First-principles data

- CaBiCuS3 [P21/m], (10-1) surface, ending in Ca over S: r2SCAN outward shift δz of outer Ca atoms with respect to mid-slab -0.56 Å
- wurtz-stannite Cu$_{2}$ZnSiS$_{4}$, Cu$_{i}$ migration, ion charge: 1, path: the easiest that leads in all three directions: r2SCAN on a learned potential's paths activation energy for migration in all three dimensions 0.27 eV